vysotskite (palladium(II) sulfide) [No. 84] | an optimally tuned hybrid (PBE-based) | tuned fraction of short-range exact exchange 18.4 % | quadratic spread of the Wannier function used to tune the functional 1.33 Å²
V3Mg3BaTlO12 [No. 15] | an optimally tuned hybrid (PBE-based) | tuned fraction of short-range exact exchange 22.7 % | quadratic spread of the Wannier function used to tune the functional 1.23 Å²
AgCuSb2Se4 [P21/m] | an optimally tuned hybrid (PBE-based) | tuned fraction of short-range exact exchange 25.0 % | quadratic spread of the Wannier function used to tune the functional 3.53 Å²
Ag2ZnSnS4 [Pc] | an optimally tuned hybrid (PBE-based) | tuned fraction of short-range exact exchange 26.5 % | quadratic spread of the Wannier function used to tune the functional 2.15 Å²
Zn3BeAl8O16 (zinc beryllium aluminum oxide) [No. 115] | an optimally tuned hybrid (PBE-based) | tuned fraction of short-range exact exchange 35.2 % | quadratic spread of the Wannier function used to tune the functional 0.84 Å²
Y2Ti3O9 (yttrium titanium oxide) [No. 19] | an optimally tuned hybrid (PBE-based) | tuned fraction of short-range exact exchange 21.3 % | quadratic spread of the Wannier function used to tune the functional 1.12 Å²
AlHg4Tl2Br3Cl6 [No. 1] | an optimally tuned hybrid (PBE-based) | tuned fraction of short-range exact exchange 39.4 % | quadratic spread of the Wannier function used to tune the functional 1.90 Å²
GaZnAsS [No. 160] | an optimally tuned hybrid (PBE-based) | tuned fraction of short-range exact exchange 27.4 % | quadratic spread of the Wannier function used to tune the functional 3.23 Å²
CdZn3C4N8 [No. 5] | an optimally tuned hybrid (PBE-based) | tuned fraction of short-range exact exchange 31.1 % | quadratic spread of the Wannier function used to tune the functional 4.12 Å²
3R-ScAgO2 | an optimally tuned hybrid (PBE-based) | tuned fraction of short-range exact exchange 34.3 % | quadratic spread of the Wannier function used to tune the functional 1.02 Å²
PdIBr [No. 82] | an optimally tuned hybrid (PBE-based) | tuned fraction of short-range exact exchange 35.3 % | quadratic spread of the Wannier function used to tune the functional 2.38 Å²
Hg5CuCsAs4Te4Se8 [No. 82] | an optimally tuned hybrid (PBE-based) | tuned fraction of short-range exact exchange 25.2 % | quadratic spread of the Wannier function used to tune the functional 3.69 Å²